Calculated properties

With r2SCAN, we obtain for a neutral vacancy on the Zn sublattice in columbite-type ZnV2O6 (Zn-rich limit) a defect formation energy of 6.3 eV.
Calculations on a neutral vacancy on the B sublattice in monoclinic MnFe3B4 [Pm] (1a site (0.77, 0, 0.64), B-rich conditions) with r2SCAN yield a defect formation energy of 0.8 eV.
Calculations on a neutral vacancy on the In sublattice in tetragonal Sr4In2N [I41/amd] (In-rich limit) with r2SCAN yield a defect formation energy of 1.9 eV.
With r2SCAN, we obtain for a neutral vacancy on the O sublattice in orthorhombic Gd2WO6 [P212121] (4a site (0.19, 0.64, 0.82), O-rich conditions) a defect formation energy of 5.9 eV.